Computed values

barium gadolinium tantalate [#12] was studied in r²SCAN with spin–orbit coupling, where its spin magnetisation equals 0.53 T.

Within r²SCAN, Ca4Al5 [P63/mmc] is found to have a plasma frequency of 2.74 eV, a rms Fermi velocity of 3.85 ×10⁵ m/s, a resistivity times mean free path of 26.7 ×10⁻¹⁶ Ω m², a lowest plasma frequency of 2.71 eV, a highest plasma frequency of 2.79 eV and a resistivity times mean free path along best axis of 25.1 ×10⁻¹⁶ Ω m².

Within r²SCAN shifted to the HSE06 gap, MgSrAsH [#129] is found to have a refractive index at 589 nm (across c) of 2.84 and a refractive index at 589 nm (along c) of 2.97.

Within r²SCAN, SrAl2O4 [C2] is found to have a mean Bader charge (Sr) of 1.67 e, a mean Bader charge (Al) of 2.56 e and a mean Bader charge (O) of -1.70 e.

Within r²SCAN, Pt6La2GeB [#107] (remark: metallic, and in good metals electrons carry most of the heat) is found to have a bulk over shear modulus of 3.02, a longitudinal sound speed of 3.98 km/s, a transverse sound speed of 1.91 km/s, a mean sound speed of 2.14 km/s, a Debye temperature of 243 K and a minimum lattice thermal conductivity of 0.63 W/(m K).

WRu3 intermetallic [#44] was studied in r²SCAN, where its nearest neighbours (W–Ru) equals 2.66 Å and its nearest neighbours (Ru–Ru) equals 2.68 Å.

Within r²SCAN+rVV10, K2Tl2SnBr6 [C2/m] is found to have a nearest neighbours (Sn–Br) of 2.99 Å, a nearest neighbours (K–Br) of 3.24 Å and a nearest neighbours (Tl–Br) of 3.28 Å.

Within r²SCAN, ScMoO4Cl [C2/m] is found to have a mean Bader basin volume (Sc) of 8.9 Å³, a mean Bader basin volume (Mo) of 11.5 Å³, a mean Bader basin volume (O) of 18.1 Å³ and a mean Bader basin volume (Cl) of 32.0 Å³.